{"compound": "Mo(s) formation from Mo(CH2CHCH2)4(g) and 6 O2(g) with 12 CO(g) and 10 H2(g) as by-products", "method": "ωB97M(2) with measured sublimation enthalpies", "remark": "the same calculation in ωB97M-V missed its lab check", "reaction enthalpy ΔH at T = 298 K [eV]": -16.18}